r2SCAN molecular dynamics predicts that one impact of a neutral 25 eV C atom on uncovered (-111) face of HfO2 in the monoclinic phase (target at 0 K, bombarded at normal incidence, line of incidence 0.80 Å from O (1.2 Å below the surface) and 1.59 Å from Hf (1.2 Å below), depth zero at the highest host atom, negative on the vacuum side) (remark: the total energy wasn't well conserved; one trajectory, not a mean) has a rise in potential energy 17.5 fs into the simulation of 9.16 eV, a rise in potential energy 20.3 fs into the simulation of 5.29 eV, a rise in potential energy 38.9 fs into the simulation of 8.65 eV, a rise in potential energy 73 fs into the simulation of 15.32 eV, a rise in potential energy 109 fs into the simulation of 12.53 eV and a rise in potential energy 203.5 fs into the simulation of 10.04 eV.
r2SCAN molecular dynamics gives one impact of a neutral 25 eV Ar atom on α-cristobalite SiO2(101) with 4.9 single silanols per nm², after adding 2.5 HF per nm² (incident along the normal, on a line that passes 1.30 Å from O 1.1 Å below the top and 0.26 Å from Si 2.1 Å below the top, slab at 0 K, depths below the host's highest atom, negative above it) (remark: one trajectory, not a mean) a rise in potential energy 1.2 fs into the simulation of 0.00 eV, a rise in potential energy 7.1 fs into the simulation of 0.04 eV, a rise in potential energy 13 fs into the simulation of 0.18 eV, a rise in potential energy 18.9 fs into the simulation of 0.39 eV, a rise in potential energy 24.9 fs into the simulation of 0.95 eV and a rise in potential energy 30.9 fs into the simulation of 3.88 eV.
r2SCAN molecular dynamics predicts that the recoil ejection of Cu from the surface of initially bare Cu(111), then modified (added F: 9.1 per nm²) (kick along the outward normal to the Cu atom, which has 9 Cu-Cu and 2 Cu-F bonds to the surface and lies 1.33 Å below the highest atom, 0.66 nm² cell at 0 K, one trajectory after a recoil of 5.908 eV) (remark: may be off, as the trajectory didn't conserve energy well) has a rise in potential energy 13.79 fs into the simulation of 0.50 eV, a rise in potential energy 25.24 fs into the simulation of 0.77 eV, a rise in potential energy 39.91 fs into the simulation of 1.29 eV, a rise in potential energy 55.65 fs into the simulation of 2.37 eV, a rise in potential energy 70.11 fs into the simulation of 2.98 eV and a rise in potential energy 89.39 fs into the simulation of 3.51 eV.
r2SCAN molecular dynamics gives one impact of a neutral 25 eV Ar atom on initially clean Si(100)-p(2×2) buckled-dimer surface with F at a coverage of 8.5 × 10¹⁴ cm⁻² (perpendicular impact on a slab at 0 K, lateral offsets of 0.78 Å from F lying 1.4 Å above the uppermost host atom and 0.24 Å from Si lying 0.1 Å below it, depth positive below that atom) (remark: one trajectory, not a mean) a rise in potential energy 1.2 fs into the simulation of -0.01 eV, a rise in potential energy 7.1 fs into the simulation of 0.13 eV, a rise in potential energy 13 fs into the simulation of 1.59 eV, a rise in potential energy 20.4 fs into the simulation of 7.37 eV, a rise in potential energy 29.6 fs into the simulation of 2.70 eV and a rise in potential energy 41.1 fs into the simulation of 6.84 eV.
r2SCAN molecular dynamics gives one impact of a neutral 25 eV Ar atom on β-Si3N4(0001) surface with 6.0 OH/nm² and 6.0 NH/nm² (θi = 0°, impact parameters 1.51 Å to H (1.1 Å above the top) and 0.44 Å to H (0.5 Å above the top), T = 0 K, depth zero at the host's topmost atom and positive inward) (remark: one trajectory, not a mean) a rise in potential energy 39.9 fs into the simulation of 13.33 eV, a rise in potential energy 59.6 fs into the simulation of 16.05 eV, a rise in potential energy 94 fs into the simulation of 12.81 eV, a rise in potential energy 122.6 fs into the simulation of 8.21 eV, a rise in potential energy 149.9 fs into the simulation of 7.19 eV and a rise in potential energy 177.1 fs into the simulation of 6.32 eV.
r2SCAN molecular dynamics gives one impact of a neutral 50 eV Ar atom on O/Mo(110) (2×1), θ = 0.5 ML, threefold-hollow adsorption (perpendicular impact on a slab at 0 K, lateral offsets of 0.72 Å from O lying 1.1 Å above the uppermost host atom and 0.97 Å from Mo lying 0.1 Å below it, depth positive below that atom) (remark: one trajectory, not a mean) a rise in potential energy 387.8 fs into the simulation of 9.98 eV.
r2SCAN molecular dynamics gives the recoil ejection of AlO from the surface of initially bare Al(111), then modified (added O: 3.6 per nm²) (kick along the outward normal to the group AlO as a whole with ligands that it shared with its neighbours, which has 6 Al-Al, 1 Al-O and 2 O-Al bonds to the surface and whose Al lies 0.61 Å below the highest atom, 0.83 nm² cell at 0 K, one trajectory after a recoil of 12.33 eV) a rise in potential energy 175.65 fs into the simulation of 9.20 eV.
r2SCAN molecular dynamics gives one impact of a neutral 15 eV Ar atom on clean GaN(10-10) (incident along the normal, aimed at a point 0.1 Å from the middle of the widest gap between the top atoms, on a line that passes 1.64 Å from N at the top and 1.73 Å from Ga 0.3 Å below the top, slab at 0 K, depths below the host's highest atom, negative above it) (remark: one trajectory, not a mean) a rise in potential energy 1.3 fs into the simulation of -0.04 eV, a rise in potential energy 8.9 fs into the simulation of -0.01 eV, a rise in potential energy 16.5 fs into the simulation of 0.40 eV, a rise in potential energy 24.3 fs into the simulation of 2.17 eV, a rise in potential energy 34.2 fs into the simulation of 7.32 eV and a rise in potential energy 40 fs into the simulation of 10.04 eV.